First-principles data

## monoclinic OsRb2O2F4 in C2/m, no. 12
DFT-HSE06 results
calculated direct band gap: 3.181 eV

## YScCu2Ga2 in P-3m1
HSE03 results
calculated band gap E_g: 0.00 eV

## rhombohedral Y4Te3 in R-3m, no. 166
DFT-r2SCAN results
min. optical phonon freq. at Γ (imag. as negative): 56.79 cm⁻¹

## rhombohedral BeRb4As2 in R-3m, no. 166
DFT-r2SCAN results
density: 3.076 g/cm3
average distance from each atom to its closest neighbor: 2.904 Å
a-axis length: 5.930 Å
cell parameter along the c axis: 26.63 Å
avg. 1NN shell distance (Rb site): 3.979 Å

## rhombohedral ordered In0.25Ga0.75Sb in R3m, no. 160
DFT-PBEsol results
C44: 24.02 GPa
ν_VRH: 0.273
Vickers hardness (empirical model): 3.908 GPa
polycrystalline longitudinal elastic wave velocity v_l: 3.848 km s⁻¹
polycrystalline transverse sound velocity: 2.150 km s⁻¹
Debye temperature from elastic wave velocities: 229.2 K

## GdVO4 in P4/nbm
optB86b-vdW+U+SOC results
largest atomic spin magnetic moment: 6.801 Bohr magnetons
largest orbital moment magnitude on any atom: 0.007 Bohr magnetons

## rhombohedral GaHg3La4 in R-3m, no. 166
DFT-HSE06 results
volume: 29.3 Å³ per atom

## tetragonal TaGeAs in I4mm, no. 107
DFT-PBEsol results
volume: 16.0 Å³ per atom

## tetragonal CdAuNi2 in P4/mmm, no. 123, ε_[100] = -0.5%, uniaxial
DFT-r2SCAN results
cell parameter along the c axis: 3.462 Å
density: 12.47 g/cm3
average distance from each atom to its closest neighbor: 2.662 Å
shortest Ni–X distance (X in the first shell): 2.662 Å
longest Ni–X distance (X = first-shell neighbor): 2.865 Å
mean lateral strain ε_lat: 0.225 %

## monoclinic PbK2Br4 in C2/m, no. 12
PET-MAD-S 1.6 (machine-learned potential) results
E_f: -1.70 eV atom⁻¹

## monoclinic SnVS3Se in Pm, no. 6
MS0 results
magnetic moment: 0.16 μB per atom

## Ba2ZrSnO6 in I4/m
PET-MAD-S 1.6 (machine-learned potential) results
lattice thermal conductivity at room temperature, averaged over x, y and z: 9.336 W m-1 K-1
lattice thermal conductivity perpendicular to the c axis at room temperature: 9.579 W m-1 K-1
phonon thermal conductivity along the c-axis at room temperature: 8.848 W m-1 K-1
isotropic average of the lattice thermal conductivity tensor at room temperature in the absence of isotopic disorder: 9.459 W m-1 K-1

## cubic ordered CsSr0.5Ca0.5I3 in Fm-3m, no. 225
DFT-HSE06 results
remark: without LO-TO splitting
highest phonon wavenumber at q = 0 (without LO–TO splitting): 176 cm⁻¹

## monoclinic lutetium titanate in C2/m, no. 12
DFT-PBEsol results
volume: 14.0 Å³ per atom

## Sc2ZrTiAg8 in I4/mmm
rVV10 results
remark: doubtful: it includes the strain energy of another functional's geometry
E_f: -0.14 eV atom⁻¹

## hexagonal beryllium in P63/mmc, no. 194, [0001], [11-20] shear strain component = +1.8%
SCAN+rVV10 results
density of states N(E) averaged over approximately E_F ± 0.2 eV: 0.063 states/eV per atom
Drude plasma energy ħω_p averaged over directions: 5.818 eV
ρ_0λ averaged over transport directions: 19.34 10⁻¹⁶ Ω m²
energy difference ΔE with respect to the unstrained lattice: 1.433 meV/atom
shear stress τ: 3.243 GPa

## trigonal Zn2AgNi2Ca in P-3m1, no. 164
AM05 results
density of states N(E) averaged over approximately E_F ± 0.2 eV: 0.502 states/eV per atom

## Ta2Nb2Pt in Cm, +2.4% uniaxial strain along [010]
r2SCAN+SOC results
density of states N(E) averaged over approximately E_F ± 0.2 eV: 0.752 states/eV per atom

## monoclinic PbCuSr2Te4 in P2/m, no. 10
DFT-r2SCAN results
E_f: -0.93 eV atom⁻¹

## tetragonal ordered Cs0.5Rb0.5I in P4/mmm, no. 123
DFT-PBEsol results
static dielectric constant ε_0: 8.0

## orthorhombic Ti3TaC4 in Cmmm, no. 65
HISS results
volume: 10.2 Å³ per atom

## CuAl2PS2 in I-4m2
WC results
volume: 19.2 Å³ per atom

## rhombohedral ordered Cd0.2Zn0.8S0.4Te0.6 in R3m, no. 160
r2SCAN+D3(BJ) results
calculated band gap E_g: 0.92 eV

## Sr2AuBi in Fm-3m
DFT-r2SCAN results
volume: 31.7 Å³ per atom